Ga2Al3As4Sb (#160); PET-OMat-S (machine-learned potential); lowest zone-center optical phonon frequency (negative if imaginary): 38.84 1/cm
Mo3CrN4 (#164); GGA-PBE (remark: doubtful); lowest zone-center optical phonon frequency (negative if imaginary): 126.6 1/cm
InAlS3 (#161); GGA-PBEsol; lowest zone-center optical phonon frequency (negative if imaginary): 86.09 1/cm
InAl2As2Sb (#44); PET-OMat-S+D3(BJ) (machine-learned potential); lowest zone-center optical phonon frequency (negative if imaginary): 48.56 1/cm
Ru2Cu3Al5 (#12); GGA-PBEsol; lowest zone-center optical phonon frequency (negative if imaginary): 85.58 1/cm
SrCa3O4 (C2/m); GGA-PBEsol; lowest zone-center optical phonon frequency (negative if imaginary): 139.0 1/cm
W2MoS4Se2 (#8); PET-OMat-S+D3(BJ) (machine-learned potential); lowest zone-center optical phonon frequency (negative if imaginary): 100.9 1/cm
ScInN2 (#166); GGA-PBEsol; lowest zone-center optical phonon frequency (negative if imaginary): 133.2 1/cm
CuInF4 (#12); PET-MAD-S 1.6 (machine-learned potential); lowest zone-center optical phonon frequency (negative if imaginary): 12.75 1/cm
W2MoS5Se (#8); PET-OMat-S+D3(BJ) (machine-learned potential); lowest zone-center optical phonon frequency (negative if imaginary): 106.3 1/cm
ZrVSe4 (#7); MACE-MPA-0 (machine-learned potential); lowest zone-center optical phonon frequency (negative if imaginary): 51.88 1/cm
MoSeTe (P63mc); rev-vdW-DF2; lowest zone-center optical phonon frequency (negative if imaginary): 26.56 1/cm
Sn3ZnO4 (#38); MACE-MPA-0+D3(BJ) (machine-learned potential); lowest zone-center optical phonon frequency (negative if imaginary): 54.66 1/cm
Ga5P4Sb (I-4m2); GGA-PBEsol; lowest zone-center optical phonon frequency (negative if imaginary): 52.18 1/cm
NaTh3 (#221); PET-OMat-S (machine-learned potential); lowest zone-center optical phonon frequency (negative if imaginary): 62.03 1/cm
AuCuSn2 (Pnnm); GGA-PBE; lowest zone-center optical phonon frequency (negative if imaginary): 27.54 1/cm
WMoSi4 (#12); PET-OMat-S (machine-learned potential); lowest zone-center optical phonon frequency (negative if imaginary): 153.8 1/cm
ZrRuNiSi2 (#119); GGA-PBE; lowest zone-center optical phonon frequency (negative if imaginary): 137.3 1/cm
silver indium ditelluride (AgInTe2) (#160); PET-OMAD-S (machine-learned potential); lowest zone-center optical phonon frequency (negative if imaginary): 24.67 1/cm
Ti2GaAl (#47); PET-OMAD-S (machine-learned potential); lowest zone-center optical phonon frequency (negative if imaginary): 144.3 1/cm
YSc2InN4 (I-4m2); GGA-PBEsol; lowest zone-center optical phonon frequency (negative if imaginary): 139.8 1/cm
ZnInAlS4 (R3m); PET-MAD-S 1.6 (machine-learned potential); lowest zone-center optical phonon frequency (negative if imaginary): 57.86 1/cm
Al4P2AsSb (#8); PET-OMAD-S+D3(BJ) (machine-learned potential); lowest zone-center optical phonon frequency (negative if imaginary): 57.27 1/cm
ScInAl2N4 (#166); GGA-PBE; lowest zone-center optical phonon frequency (negative if imaginary): 111.5 1/cm; mean high-frequency relative permittivity: 7.736; n_avg (long-wavelength limit, mean over directions): 2.781; signed birefringence (nε − nω): 0.040